DFT results

rhombohedral KTlO2 (space group R-3m) by DFT (PBEsol) → ρ 7.34 g/cm³
orthorhombic Cu2NiO3 (space group Pmmn) by DFT (r2SCAN) → ρ 6.64 g/cm³, crystal binding energy relative to isolated atoms 4.35 eV atom⁻¹
trigonal BaAc2Bi2S (space group P-3m1) by optB86b-vdW → ρ 7.72 g/cm³, decomposition energy ΔE_d (compound minus competing phases) 79 meV per atom, density of states at the Fermi level 0.24 per eV per atom
orthorhombic BaMg2P2 (space group Pnma) by DFT (r2SCAN) → ρ 3.38 g/cm³, decomposition energy ΔE_d (compound minus competing phases) 30 meV per atom, crystal binding energy relative to isolated atoms 3.55 eV atom⁻¹